Crystal, Space group, Case, Theory, Result, lab value
tungsten(IV) sulfide, Pnnm, -, r²SCAN+rVV10, density 8.12 g/cm³; energy above competing phases 389 meV/atom; cohesive energy 5.38 eV/atom; states at Fermi level 0.44 per eV per atom, "WS2 (C7, P63/mmc): density = 7.5 g/cm³; WS2 (P63/mmc): cohesive energy = 5.78 eV per atom"
AgCuHgSnTe4, I-4, (121) surface, r²SCAN+rVV10, surface energy 0.5 J/m2, -
CsZnScS3, Cmcm, -, r²SCAN+rVV10, "highest vibration at Γ, without the longitudinal shift 349 cm⁻¹; share of the strongest infrared line in the strength of all 40 %; strength of the strongest infrared line 1027 km/mol per formula unit; strength per volume of all the infrared lines 17.31 km/mol per Å³", -
beta-NaFeO2-type zinc germanium dinitride, -, temperature: 300, r2SCAN, lattice thermal conductivity along c at 300 K by the Boltzmann equation in r2SCAN 67.84 W/(m K), -